Formula, Space group, System, Functional, Remark, Result
Li2CdSnSeSTe2, Cm, -, r²SCAN-L, -, calculated smallest direct gap 0.868 eV
Ca4MgSe5, "R-3m, #166", -, DFT-HSE06, -, lattice constant a 4.134 Å; lattice constant c 50.67 Å; density 3.849 g/cm³; mean distance to the nearest neighbour 2.909 Å
SrCu2Ga, "C2/m, #12", -, DFT-HSE06, -, density of states within about 0.2 eV of the Fermi level 0.392 states/eV per atom; mean Fermi velocity 7.452 10⁵ m/s
Li3VS2Se2, Cmm2, -, DFT (LDA), doubtful: it includes the strain energy of another functional's geometry, formation energy -1.02 eV per atom
KLaO2, "P63/mmc, #194", -, DFT-r2SCAN, -, lowest optical phonon at the zone centre (negative if imaginary) 36.58 cm⁻¹; mean electronic relative permittivity 3.466; long-wavelength refractive index (mean over directions) 1.862; birefringence (extraordinary less ordinary index) -0.194
NaLi3O2, "Pn-3m, #224", -, PBEsol+D3(BJ), doubtful: the cell and its end members may not have kept one structure, energy of mixing from Li2O and Na2O in the Fm-3m structure 126.5 meV/atom
sodium hexafluorostannate(IV), "P-31m, #162", on the lattice of Na2TiF6, DFT-HSE06, -, calculated smallest direct gap 7.921 eV
LaRu2P2, Fmmm, -, DFT-PBEsol, doubtful: it relaxed to a cell whose proportions differ from the given one's by over 8%, volume 17.0 Å³ per atom
Mg2HgBN3, "P63/mmc, #194", -, DFT-PBEsol, -, volume 14.1 Å³ per atom
Hg3CdSe2Te2, R3m, -, DFT-HSE06, -, volume 32.3 Å³ per atom
Zr2TaNbGe2, "Immm, #71", "+3% biaxial strain in the (001) plane, other dimensions held", HISS, -, calculated band gap 0.00 eV
Ge4SnSSe4, R3m, +0.75% uniaxial strain along [1-100], SCAN+rVV10, -, calculated smallest direct gap 0.539 eV